First-principles data

the gas-phase reaction Pd(CO)3 → Pd(CO)2 + CO / ωB97M-V//PBE0-D3(BJ) (remark: not checked against measurements) / bond dissociation enthalpy at 298 K: 62.2 kJ/mol / Gibbs energy of reaction at 298 K and 1 bar: 20 kJ/mol / Gibbs energy of reaction at 500 K and 1 bar: -10 kJ/mol / Gibbs energy of reaction at 700 K and 1 bar: -40 kJ/mol
polar orthorhombic (Pca21) HfO2 with Sc on 6.25% of the cation sites, compensating vacancies on 1.56% of the O sites and uncompensated vacancies on 3.12% of the O sites, stress-free, one quasi-random Hf30Sc2O61 cell, uniform polarization reversal with oxygen crossing the cation planes, through Pbcm / DFT (PBEsol) (remark: not checked against measurements) / switching barrier: 161.4 meV per formula unit / energy of the reversed state relative to the start, with the dopants left in place: 15.4 meV per formula unit / spontaneous polarization (half the charge switched along c): 66.9 μC/cm²
atomic S adsorbed on bare anatase TiO2(101), coverage 0.86 per nm² / HSE06-D3//r2SCAN+rVV10 (remark: not checked against measurements) / adsorption energy (negative if bound): -1.94 eV
4H-CSi, carbon–fluorine complex (C_Si–F_C), ground-state configuration in each charge state / DD-r2SCAN (remark: not checked against measurements) / transition level above valence band (+2/+1): 1.82 eV / pressure coefficient of the transition level's height above the valence band (+2/+1): 8 meV/GPa / pressure coefficient of the transition level's depth below the conduction band (+2/+1): -5 meV/GPa
a-Si:H supercell of composition H12Si108 (hydrogen atomic fraction 10%), reaction Si-H + HF → Si-F + H2 of one molecule with one Si-H bond, at one 1.49 Å bond picked for a low transition state, with the attacked Si bonded to H at 1.49, H at 1.49, Si at 2.30 and Si at 2.30 Å, and the leaving H to Si at 1.49 Å, the 1st of 2 such / r2SCAN on r2SCAN+rVV10 geometries (remark: barely checked against measurements; a learned potential made the glass; other bonds change too; some cells of the glass have a lower form; probably about 0.2 eV too low, to judge by coupled cluster on molecules; the highest of 2 saddles) / transition-state energy (relative to the free gas and the empty glass): 1.05 eV
bare Ru(0001) surface, reaction PhPO3H2 → C6H6O3P* + H* (by C-H scission; PhPO3H2 = phenylphosphonic acid), 1.01 nm² supercell / r2SCAN+rVV10 / C-H distance at the transition state (a bond that the reaction breaks): 1.63 Å / lower bound on the transition state's imaginary frequency: 892 cm-1
adsorbed CH3 on Al/Ir-terminated IrAl(110) / rev-vdW-DF2 / shortest bond from adsorbate C to surface Ir: 2.18 Å / C-H bond length within the adsorbate: 1.10 Å
H3O⁺-promoted hydrolysis of the Si–N bond of the Si3N4 model cluster Si(NH2)2F-NHSiH3 in water, no further explicit waters, etchant at 1 mol/L, an alternative to the lowest path found, associative path / ωB97M-V/SMD//B3LYP-D4 (remark: this method missed its lab check; with so few waters the separated reactants lie too high, so the etchant seems too reactive; ωB97M-V's Si-N barriers are far below those from measured etch rates) / Gibbs energy barrier at 25 °C (largest rise from the reactants or any minimum reached first): 140.1 kJ/mol
AsGa in F-43m, under isotropic tensile stress / r2SCAN meta-GGA / volume change (at 12% mean linear strain): 40.5 % / volume change (at 14% mean linear strain): 48.2 % / volume change (at 16% mean linear strain): 56.1 % / volume change (at 18% mean linear strain): 64.3 %
NH3-assisted hydrolysis of the Ga–N bond in the GaN cluster model Ga(OH)2(H2O)-NHGa(OH)2(H2O) in aqueous solution, hydrolytic pathway, 1 M etchant, 3 added explicit waters / ωB97M-V/SMD//B3LYP-D4 (remark: this method missed its lab check; includes the metal's uptake of water; the metal may hold too few waters; forms with a further bridge, which can be much lower, were left out) / Gibbs energy of the reactant complex relative to the separated reactants (25 °C): -26.0 kJ/mol / Gibbs energy of the transition state relative to the separated reactants (Ga-N breaks, 25 °C): 39.1 kJ/mol / Gibbs energy of the product complex relative to the separated reactants (25 °C): -34.4 kJ/mol
bare Pt(111) surface, one impact of a neutral 4 eV Xe atom, polar angle of incidence 45°, impact parameters of 0.44 Å and 1.89 Å with respect to two first-layer Pt atoms, surface temperature 0 K, depth counted downward from the top host atom / r2SCAN molecular dynamics (remark: one trajectory, not a mean) / kinetic energy of the projectile (at 167.4 fs): 2.03 eV / kinetic energy of the projectile (at 173.4 fs): 2.01 eV / kinetic energy of the projectile (at 245.4 fs): 2.60 eV / kinetic energy of the projectile (at 281.4 fs): 2.60 eV / kinetic energy of the projectile (at 317.4 fs): 2.58 eV / kinetic energy of the projectile (at 389.4 fs): 2.52 eV
beta-Si3N4 in P63/m, vacancy of N, in its lowest form at each charge / DD-r2SCAN (remark: not checked against measurements) / relaxation volume (charge -1, Fermi level at the valence band top): -2.8 Å³ / relaxation volume (charge -1, Fermi level at the conduction band bottom): -5.0 Å³ / slope of the formation energy with tensile biaxial strain in the (001) plane (charge -1, Fermi level at the valence band top): 300 meV/% / slope of the formation energy with tensile strain under uniaxial stress along [100] (charge -1, Fermi level at the valence band top, minimum over orientations): 20 meV/% / slope of the formation energy with tensile strain under uniaxial stress along [100] (charge -1, Fermi level at the valence band top, maximum over orientations): 153 meV/%
methylated amorphous SiO2 (a model of SiOCH), with 2.8 Si-CH3 and 1.4 OH per nm², reaction O-H* + Si2Cl6 → O-Si(SiCl3)Cl2* + HCl, 1.45 nm² cell / HSE06-D3(BJ)//r2SCAN+rVV10 (remark: r2SCAN+rVV10 missed its lab check on barriers; one patch of a glass that a learned potential made; the slab may have a lower form) / activation barrier (from the adsorbed state): 0.90 eV / transition-state energy (relative to the separated reactants): 0.19 eV
I⁺ loss from the rearranged gas-phase ReI5⁺ ion to give ReI4 / ωB97M-V//ωB97X-D3(BJ) (remark: not checked against measurements; far from the other functionals; includes a large, rough spin-orbit shift; a ground state's spin is unsure) / dissociation energy at 0 K: 3.21 eV
polar orthorhombic (Pca21) ZrO2 with Ti on 6.25% of the cation sites, (001) epitaxial film, +3% biaxial strain, alloy modeled by one Zr30Ti2O64 SQS / r2SCAN+rVV10 / effective coordination number of Ti: 5.2 / mean bond length of Ti: 1.967 Å / effective coordination number of Zr: 6.2 / mean bond length of Zr: 2.145 Å / effective coordination number of O: 3.1 / mean bond length of O: 2.132 Å
hexagonal La2O3 in P-3m1, Mn on La's site, in its lowest form at each charge / r2SCAN meta-GGA (remark: not checked against measurements) / relaxation volume (charge +2, Fermi level at the valence band top): 4.0 Å³ / relaxation volume (charge +2, Fermi level at the conduction band bottom): 4.6 Å³